DFT results

compound & space group & case & functional & remark & result \\
\hline
CaSb2F12 & C2 & - & rVV10 & without LO-TO splitting & highest zone-center phonon 651 cm⁻¹ \\
RhIr & R-3m & C_i⁰, Rh-rich limit, 32-atom supercell & DFT (PBEsol) & doubtful & formation energy 1.64 eV \\
Ca3Cu2Al7 & C2/m & - & DFT (r2SCAN) & - & volume 19.0 Å³ per atom \\
GaNiTlF6 & P312 & Tl_i⁰, 27-atom supercell, referenced to the pure elements & DFT (PBEsol) & - & formation energy 0.96 eV \\
Zn2AuLa3 & P4/mmm & (110)-oriented surface, film thickness 10.5 Å & DFT (PBEsol) & - & work function 2.89 eV \\
tolovkite (IrSbS) & P213 & - & PET-OMAD-S (machine-learned potential) & - & formation energy -0.54 eV per atom \\
Zn3Mg4O7 & R-3m & In_Zn (site 1 of 2), 16.7% In substitution & DFT (r2SCAN) & - & calculated widest gap near the Fermi level 0.896 eV; calculated gap between filled and empty levels 0.000 eV \\
Ge2SeTe & Pmc21 & 2D form, 2 layers thick & GW (G₀W₀@r2SCAN) & doubtful: the cells may differ in a second way, such as a distortion that only some of them made, so their differences needn't come from the stated change & calculated band gap 0.94 eV \\
AlInPSb & Pmc21 & Ge_Sb, 1/8 substitution & DFT (LDA) & doubtful: it includes the strain energy of another functional's geometry & substitution energy 0.37 eV \\
Ga2Zn2Pt2Mg & R-3m & Al_Pt, 1/8 substitution & DFT (r2SCAN) & - & density of states within about 0.4 eV of the Fermi level 0.274 states/eV per atom \\
ZnCuF5 & C2/c & V_Zn⁰, cell size N_atoms = 28 & HSE12 & not the ground state; doubtful & calculated widest gap near the Fermi level 1.165 eV \\
KGeF2Cl & P21/m & - & DFT (LDA) & - & calculated band gap 3.25 eV \\